Compound & Symmetry & Theory & Result & observed \\
\hline
SrFeSi2O6 & Pbca, No. 61 & r²SCAN+U & density 4.14 g/cm³; energy above competing phases 7 meV/atom & - \\
Fe2GeO5 & P-1, No. 2 & r²SCAN+U & density 4.95 g/cm³; energy above competing phases 28 meV/atom & - \\
Cs5GeO3(NH)(NH2) & C2/m, No. 12 & r²SCAN & density 4.49 g/cm³; cohesive energy 3.35 eV/atom & - \\
InGaO2 & P21/m & r²SCAN & density 6.33 g/cm³; energy above competing phases 37 meV/atom; cohesive energy 4.38 eV/atom; states at Fermi level 0.08 per eV per atom & - \\
In2GeTe4 & P-3m1, No. 164 & r²SCAN+rVV10 & density 5.60 g/cm³; energy above competing phases 56 meV/atom; cohesive energy 3.04 eV/atom & - \\
Sc5MgSi & P4/mmm & r²SCAN & density 2.82 g/cm³; energy above competing phases 140 meV/atom; cohesive energy 3.97 eV/atom; states at Fermi level 0.79 per eV per atom & - \\
MnPdBe & P4/mmm, No. 123 & r²SCAN & density 7.66 g/cm³; energy above competing phases 104 meV/atom; cohesive energy 4.06 eV/atom; states at Fermi level 0.31 per eV per atom & - \\
BaPd6TiSe2S6 & R-3, No. 148 & r²SCAN & density 6.34 g/cm³; energy above competing phases 78 meV/atom; cohesive energy 4.19 eV/atom; states at Fermi level 0.54 per eV per atom & - \\
Ca6La4Y2O15 & C2/m, No. 12 & r²SCAN & density 4.92 g/cm³; cohesive energy 6.38 eV/atom & - \\
La4CuP4O & Cm, No. 8 & r²SCAN+rVV10 & density 5.45 g/cm³; energy above competing phases 43 meV/atom; cohesive energy 5.67 eV/atom; states at Fermi level 0.06 per eV per atom & - \\
spinel Zr3N4 & - & r²SCAN & density 5.74 g/cm³; cohesive energy 6.94 eV/atom & Zr3N4 (cubic (c-Zr3N4), I-43d): density = 7.15 g/cm³ \\
P2S7 & P-1, No. 2 & r²SCAN+rVV10 & density 2.22 g/cm³; energy above competing phases -11 meV/atom; cohesive energy 3.36 eV/atom & - \\
Ta4SnAs5 & Cm & r²SCAN+rVV10 & density 11.21 g/cm³; energy above competing phases 93 meV/atom; cohesive energy 5.69 eV/atom; states at Fermi level 0.36 per eV per atom & - \\
Mn2GaC & P63/mmc, No. 194 & r²SCAN & density 7.04 g/cm³; energy above competing phases 14 meV/atom; cohesive energy 4.39 eV/atom; states at Fermi level 0.32 per eV per atom & - \\
Sc2SnO5 & P-1, No. 2 & r²SCAN+rVV10 & density 5.16 g/cm³; energy above competing phases 43 meV/atom; cohesive energy 6.40 eV/atom & - \\
LiMg2VNi2 & I41/amd, No. 141 & r²SCAN & density 4.11 g/cm³; energy above competing phases 55 meV/atom; cohesive energy 3.25 eV/atom; states at Fermi level 0.45 per eV per atom & - \\
Cr2RuS5 & P-1, No. 2 & r²SCAN+rVV10 & density 4.73 g/cm³; energy above competing phases 93 meV/atom; cohesive energy 4.54 eV/atom & - \\
Mg3V2O8 & Cmce, No. 64 & r²SCAN & density 3.52 g/cm³; energy above competing phases -28 meV/atom; cohesive energy 5.70 eV/atom & density = 3.473 g/cm³ (orthorhombic, calculated crystallographic density) \\
CuTiSbS4 & P4122, No. 91 & r²SCAN+rVV10 & density 4.33 g/cm³; energy above competing phases 11 meV/atom; cohesive energy 4.29 eV/atom & - \\
BaCaPb2Sn2 & P-3m1, No. 164 & r²SCAN & density 6.72 g/cm³; energy above competing phases 63 meV/atom; cohesive energy 3.25 eV/atom; states at Fermi level 0.04 per eV per atom & - \\
Zn2Al2O5 & P21, No. 4 & r²SCAN & density 4.84 g/cm³; energy above competing phases 82 meV/atom; cohesive energy 5.24 eV/atom & - \\
SrGa2Sn3 & Pmn21, No. 31 & r²SCAN & density 5.82 g/cm³; energy above competing phases -14 meV/atom; cohesive energy 3.24 eV/atom; states at Fermi level 0.01 per eV per atom & - \\
CmSI & R-3m, No. 166 & r²SCAN+rVV10 & density 6.91 g/cm³; energy above competing phases -9 meV/atom; cohesive energy 4.85 eV/atom & - \\
MgAl2S4 & Pna21 & r²SCAN & density 2.19 g/cm³; energy above competing phases 9 meV/atom; cohesive energy 4.35 eV/atom & - \\
Ni2Pd3 & R-3m, No. 166 & PBEsol & density 11.06 g/cm³; energy above competing phases 55 meV/atom; states at Fermi level 1.63 per eV per atom & - \\
LaCuSiTe4 & P32, No. 145 & r²SCAN+rVV10 & density 5.80 g/cm³; energy above competing phases 73 meV/atom; cohesive energy 4.00 eV/atom & - \\
Ta12Mn12C5 & Imm2 & r²SCAN & density 12.05 g/cm³; energy above competing phases 72 meV/atom; cohesive energy 6.25 eV/atom; states at Fermi level 0.41 per eV per atom & - \\
LiMgSc3V2N6 & R3m, No. 160 & r²SCAN & density 4.40 g/cm³; energy above competing phases 120 meV/atom; cohesive energy 5.61 eV/atom; states at Fermi level 0.12 per eV per atom & - \\
Nb6BiSb & F4132, No. 210 & r²SCAN & density 9.81 g/cm³; energy above competing phases -1 meV/atom; cohesive energy 5.63 eV/atom; states at Fermi level 0.34 per eV per atom & - \\
Ag2S2O5 & C2 & r²SCAN+rVV10 & density 4.82 g/cm³; energy above competing phases 31 meV/atom; cohesive energy 3.93 eV/atom & - \\
BaMgTe2 & Pnma, No. 62 & r²SCAN+rVV10 & density 4.98 g/cm³; energy above competing phases 37 meV/atom; cohesive energy 3.80 eV/atom & - \\
Ba2Ir2S5 & Pca21, No. 29 & r²SCAN & density 6.60 g/cm³; energy above competing phases 61 meV/atom; cohesive energy 4.99 eV/atom & - \\